Calculations on Ce on Mo's site in 2H-MoSe2 in P63/mmc with DD-RSH-CAM yield a dNN(Ce–Se) at q = 0 of 2.71 Å, a distance of the Ce atom from the lattice site, charge 0 of 0.01 Å, a dNN(Ce–Se) at q = -1 of 2.72 Å and a distance of the Ce atom from the lattice site, charge -1 of 0.02 Å.